Simulation summary

Crystal; Symmetry; System; Functional; Result
ScZr3C; Pm-3m; on the lattice of ScZr3O; DFT (r2SCAN); "direction-averaged ωp 3.927 eV; orientationally averaged ρλ figure of merit 11.38 10⁻¹⁶ Ω m²"
Sc3C2; P-3m1; -; DFT (PBEsol); "average DOS within approximately ±0.2 eV of the Fermi level 0.488 states/eV per atom; direction-averaged ωp 1.862 eV; bare in-plane plasma frequency ωp,ab 2.248 eV; Drude ħω_p (c-axis component) 0.547 eV; orientationally averaged ρλ figure of merit 32.28 10⁻¹⁶ Ω m²; in-plane ρ0 × λ (⊥ c) 22.52 10⁻¹⁶ Ω m²"
Zr3Ca2O8; C2/m; -; SevenNet-0 (machine-learned potential); volume per atom 14.7 Å³/atom
GaMn; P2_13; in the MnSi lattice; DFT (r2SCAN); lowest zone-centre optic mode frequency (negative when imaginary) 107.0 cm-1
ZrGe; Cmcm; -; HSE12; lowest zone-centre optic mode frequency (negative when imaginary) 107.1 cm-1
CsRbPb2I6; Pmn21; -; DFT (PBEsol); calculated VBM–CBM gap 2.35 eV
Ag3Pt3Mo2; Amm2; -; MACE-MPA-0 (machine-learned potential); formation energy 0.19 eV atom⁻¹
InScN2; R3m; -; DFT (PBEsol); εs 12.6
Ag3ZnPt4La2; C222; +2% (100) biaxial strain; DFT (PBEsol); "average DOS within approximately ±0.2 eV of the Fermi level 0.364 states/eV per atom; elastic strain energy 9.085 meV/atom; half-trace of the in-plane stress tensor (compression negative) 3.573 GPa"
Sn2CaS3; I4/mmm; -; AM05; formation energy -1.05 eV atom⁻¹
Ga4InSbP4; Cm; -; DFT (PBEsol); volume per atom 22.6 Å³/atom
Ag3Pt; P6_3/mmc; -; TASK; average DOS within approximately ±0.2 eV of the Fermi level 0.251 states/eV per atom
BiLa6AsO12; R-3; -; DFT (PBEsol); formation energy -2.87 eV atom⁻¹
Zn3Be2S4Te; R3m; -; PET-OMAD-S (machine-learned potential); bulk modulus B0 74 GPa
Ir2CoAl4; R-3m; -; DFT (r2SCAN); "lattice parameter a 4.161 Å; c 19.98 Å; mass density 9.168 g cm⁻³; mean nearest-neighbour distance 2.503 Å"
Cd3HgS4; Cmmm; -; r²SCANh+SOC; volume per atom 20.5 Å³/atom